Crystal & Space group & Method & Remark & Share of the crystal's semilocal gap that the face keeps [%] \\
\hline
triclinic ordered CuGa$_{0.5}$Al$_{0.5}$Se$_{0.5}$S$_{1.5}$ & P1, no. 1 & derived from a search for surface states (r2SCAN) & may differ on a face or cut of like energy & 100 \\
InGa3N4 & P-43m & derived from a search for surface states (r2SCAN) & - & 91 \\
tetragonal CuZn$_{2}$InSe$_{4}$ & I$\bar{4}$2m, no. 121 & derived from a search for surface states (r2SCAN+rVV10) & may differ on a face or cut of like energy & 88 \\
rhombohedral BaPb(BO$_{3}$)$_{2}$ & R$\bar{3}$, no. 148 & derived from a search for surface states (r2SCAN) & may differ on a face or cut of like energy & 71 \\
zincblende MgTe & - & derived from a search for surface states (r2SCAN) & - & 100 \\
MgCd2ZnTe4 & I-4 & derived from a search for surface states (r2SCAN) & may differ on a face or cut of like energy & 100 \\
spinel Si$_{3}$N$_{4}$ & - & derived from a search for surface states (r2SCAN) & may differ on a face or cut of like energy & 9 \\
zincblende ZnS & F$\bar{4}$3m, no. 216 & derived from a search for surface states (r2SCAN+rVV10) & - & 100 \\
tetragonal ordered ZnGe$_{0.5}$Si$_{0.5}$As$_{2}$ & I$\bar{4}$, no. 82 & derived from a search for surface states (r2SCAN) & may differ on a face or cut of like energy & 56 \\
LN-type ZnSnO$_{3}$ & - & derived from a search for surface states (r2SCAN) & - & 71 \\
Ba3Sn2O7 & I4/mmm & derived from a search for surface states (r2SCAN) & - & 96 \\
pyroxene-type BiGaO$_{3}$ & - & derived from a search for surface states (r2SCAN) & - & 99 \\
orthorhombic Si$_{2}$ON$_{2}$ & Cmc2$_{1}$, no. 36 & derived from a search for surface states (r2SCAN) & - & 78 \\
anti-K2NiF4-type Ca$_{4}$P$_{2}$O & - & derived from a search for surface states (r2SCAN) & - & 92 \\
monoclinic HgZn$_{2}$S$_{3}$ & Cc, no. 9 & derived from a search for surface states (r2SCAN+rVV10) & may differ on a face or cut of like energy & 97 \\
monoclinic Sn$_{2}$P$_{2}$Se$_{6}$ & P2$_{1}$/c, no. 14 & derived from a search for surface states (r2SCAN+rVV10) & - & 100 \\
orthorhombic CaTiO3 & Pnma & derived from a search for surface states (r2SCAN) & may differ on a face or cut of like energy & 91 \\
orthorhombic ordered CdSe$_{0.5}$S$_{0.5}$ & Pna2$_{1}$, no. 33 & derived from a search for surface states (r2SCAN+rVV10) & may differ on a face or cut of like energy & 100 \\
SrAg2SiS4 & I222 & derived from a search for surface states (r2SCAN+rVV10) & may differ on a face or cut of like energy & 98 \\
orthorhombic Y$_{2}$HfO$_{5}$ & Cmcm, no. 63 & derived from a search for surface states (r2SCAN) & may differ on a face or cut of like energy & 92 \\
orthorhombic MgSnN$_{2}$ & - & derived from a search for surface states (r2SCAN) & may differ on a face or cut of like energy & 80 \\
monoclinic Cu$_{2}$ZnSiTe$_{2}$S$_{2}$ & C2, no. 5 & derived from a search for surface states (r2SCAN) & - & 100 \\
zincblende InP & - & derived from a search for surface states (r2SCAN+rVV10) & - & 100 \\
tetragonal ordered Mg$_{0.5}$Zn$_{0.5}$SiP$_{2}$ & I$\bar{4}$, no. 82 & derived from a search for surface states (r2SCAN+rVV10) & may differ on a face or cut of like energy & 77 \\